First-principles data

| Formula | System | Theory | Remark | Arrhenius activation energy for molecular desorption (250 °C) [eV] | Base-10 logarithm of the rate constant for desorption of the intact molecule in s⁻¹ at 150 °C | Base-10 logarithm of the rate constant for desorption of the intact molecule in s⁻¹ at 250 °C | Base-10 logarithm of the rate constant for desorption of the intact molecule in s⁻¹ at 350 °C |
|---|---|---|---|---|---|---|---|
| clean Mo(110) | bis(acetylacetonato)dioxomolybdenum adsorbed on a full inhibitor layer of (dimethylamino)trimethylsilane (bound by SiMe3(NMe2) → SiC5H14N* + ½ H2; 2.0 per nm²), less one molecule per cell,, 1.54 nm² cell | transition-state theory on optB88-vdW//r²SCAN+rVV10 | not checked against measurements; its electronic state is in doubt; with estimated vibrations | 5.32 | -41.2 | -29.0 | -20.8 |